Simulation summary

Ag2Co2In3Sb3 [P3m1, no. 156] / r²SCAN+SOC / volume per atom: 21.3 A^3/atom
Fe7O12Sr [Im-3, no. 204] / MACE-MPA-0 (machine-learned potential) / speed of sound (longitudinal, polycrystalline): 6.740 km/s / v_t (polycrystal): 3.359 km/s / Debye temperature from elastic constants: 506.3 K
Bi2Cu2O4Se2Zr [I4/mmm, no. 139] / rev-vdW-DF2 / electron effective mass m*: 0.19 m₀
MnP2SrV [I-4m2, no. 119] / rVV10 (remark: doubtful) / local orbital moment on the most magnetic species: 0.030 μB / polycrystalline Poisson's ratio ν (Hill average): 0.285 / speed of sound (longitudinal, polycrystalline): 4.835 km/s / v_t (polycrystal): 2.651 km/s / Debye temperature from elastic constants: 333.0 K
NbNi5 [F-43m, no. 216] / TM / volume per atom: 11.5 A^3/atom
P4Sn3 [P-43m, no. 215], +1.6% (111) biaxial strain / HSE06 hybrid DFT / a: 5.641 Å / density: 4.441 g/cm3 / mean nearest-neighbour distance: 2.539 Å / minimum first-shell distance around Sn: 2.536 Å / maximum first-shell Sn–neighbour separation r_max: 2.558 Å / strain perpendicular to the (111) plane: -0.588 %
NbPt3 [I4/mmm] / r2SCAN meta-GGA / electronic density of states near the Fermi level (within about 0.2 eV): 0.484 states/eV per atom / average Fermi velocity: 4.881 10⁵ m/s
TiNi2Si6 [P-3m1], -1% biaxial strain in the (0001) plane / HSE06 hybrid DFT / electronic density of states near the Fermi level (within about 0.2 eV): 0.255 states/eV per atom
InGeS3 [C2/m] / evGW0@r²SCAN / calculated electronic band gap: 1.98 eV
Cd2ClSb [R3m, no. 160], keeping the Cd2AsCl lattice / HSEsol / calculated electronic band gap: 0.00 eV
C2LiNiO6 [R-3, no. 148] / PET-OMat-S (machine-learned potential) / Hill-averaged shear modulus G_H: 37.18 GPa / Hill-averaged Young's modulus: 91.73 GPa / second-order elastic constant C11: 159.1 GPa / second-order elastic constant C12: 40.00 GPa / second-order elastic constant C13: 13.42 GPa / second-order elastic constant C33: 91.80 GPa
Ni3PdSn3 [Cm, no. 8] / DFT-LDA / electronic density of states near the Fermi level (within about 0.2 eV): 0.607 states/eV per atom
Ti4GeN2 [Cmcm], +3% uniaxial strain along [100] / DFT (PBEsol) / electronic density of states near the Fermi level (within about 0.4 eV): 0.469 states/eV per atom
As4Ga6NP [Pm, no. 6] / DFT (PBEsol) / volume per atom: 20.0 A^3/atom
Co2MoRu3 [P-6m2, no. 187] / mBEEF (remark: doubtful) / formation energy: 0.18 eV atom⁻¹
Fe2Pd8Pt [C2/m, no. 12] / MACE-MPA-0 (machine-learned potential) / lowest Γ-point phonon frequency excluding acoustic modes (imaginary reported as negative): 91.23 1/cm
MoReSe4 [Cmmm, no. 65] / r²SCAN+rVV10 (remark: doubtful: it includes the strain energy of another functional's geometry) / formation energy: -0.13 eV atom⁻¹
Cl2Fe2O4Sr3 [I4/mmm, no. 139] / r2SCAN meta-GGA / compression modulus: 74 GPa
Be4MgTe5 [I-4m2, no. 119] / PET-OMat-S+D3(BJ) (machine-learned potential) / volume per atom: 23.7 A^3/atom
AlTa2W8 [C2/m, no. 12] / rev-vdW-DF2 (remark: doubtful: it includes the strain energy of another functional's geometry) / formation energy: 0.00 eV atom⁻¹
Nb2Se [P4/nmm] / rVV10 / compression modulus: 76 GPa
Pt4Rh5 [I4/mmm, no. 139], [110] axis strained uniaxially by +1.5% / DFT (PBEsol) / volume per atom: 14.2 A^3/atom
BLiSe2 [I-42d, no. 122], [001] axis strained uniaxially by -1% / rSCAN / volume per atom: 17.7 A^3/atom
GaMnNiPd [I-4m2, no. 119] / SCAN (remark: doubtful: it includes the strain energy of another functional's geometry) / formation energy: -0.47 eV atom⁻¹
Al3Ga3N5P [Pmm2, no. 25], [010] axis strained uniaxially by -1% / DFT (PBEsol) / electronic density of states near the Fermi level (within about 0.4 eV): 0.057 states/eV per atom / elastic strain energy: 0.766 meV/atom / uniaxial stress (+ tensile, − compressive): -2.082 GPa
GeHgSe [P21/m, no. 11] / PET-OMat-S (machine-learned potential) (remark: doubtful: it relaxed to a cell whose proportions differ from the given one's by over 8%; without LO-TO splitting) / ω_max(Γ): 188 1/cm
In4PdZn [P4/mmm, no. 123] / DFT-LDA / formation energy: -0.20 eV atom⁻¹
tetragonal BaTiO3 [P4mm], +3.6% shear strain between [100] and [001] / r2SCAN meta-GGA / mean nearest-neighbour distance: 2.072 Å / minimum first-shell distance around O: 1.846 Å / maximum first-shell O–neighbour separation r_max: 2.101 Å
Swarts reagent (SbF3) [Ama2, no. 40] / G0W0+BSE / median optical excitation energy: 7.412 eV
ε-dititanium nitride [P42/mnm, no. 136], (100) biaxial strain, ε_∥ = +2.4%, ε_⊥ = 0 / r2SCAN meta-GGA / mean nearest-neighbour distance: 2.104 Å / minimum first-shell distance around N: 2.104 Å / maximum first-shell N–neighbour separation r_max: 2.106 Å
AgCoCu3 [R3m, no. 160], (0001) biaxial strain, ε_∥ = -3%, ε_⊥ = 0 / DFT (PBEsol) / electronic density of states near the Fermi level (within about 0.2 eV): 0.549 states/eV per atom / spin polarization P close to the Fermi level: -42.93 % / maximum spin magnetic moment on a single atom: 1.465 μB / elastic strain energy: 31.36 meV/atom / average in-plane stress (tensile positive): -14.47 GPa
As2C2Te3 [Pnma, no. 62] / r²SCAN+rVV10 / volume per atom: 29.5 A^3/atom